{"formula": "orthorhombic Sc2Co2Si (scandium cobalt silicide)", "sg": "Immm, orthorhombic", "xc": "r²SCAN", "ΔH_f [eV atom⁻¹]": -0.51}
{"formula": "CaB5O7F3", "sg": "Cmc21", "xc": "r²SCAN", "ΔH_f [eV atom⁻¹]": -2.94}
{"formula": "monoclinic La2BC2", "sg": "C2/m, monoclinic", "xc": "r²SCAN", "ΔH_f [eV atom⁻¹]": -0.43}
{"formula": "monoclinic Ba2Ag2CuZnF14", "sg": "C2/c, monoclinic", "xc": "r²SCAN+U", "ΔH_f [eV atom⁻¹]": -2.42}
{"formula": "orthorhombic RbAg2TaTe4 (rubidium silver tantalum telluride)", "sg": "Ama2, orthorhombic", "xc": "r²SCAN+rVV10", "ΔH_f [eV atom⁻¹]": -0.48}
{"formula": "rhombohedral Ni3Co3Se8 (nickel cobalt selenide)", "sg": "R-3m, rhombohedral", "xc": "r²SCAN", "ΔH_f [eV atom⁻¹]": -0.37}
{"formula": "trigonal BaMg5Sb4 (barium magnesium antimonide)", "sg": "P-3m1, trigonal", "xc": "r²SCAN+rVV10", "ΔH_f [eV atom⁻¹]": -0.71}
{"formula": "tetragonal K2NaIrCl6 (potassium sodium iridium chloride)", "sg": "I4/m, tetragonal", "xc": "r²SCAN+rVV10", "ΔH_f [eV atom⁻¹]": -1.66}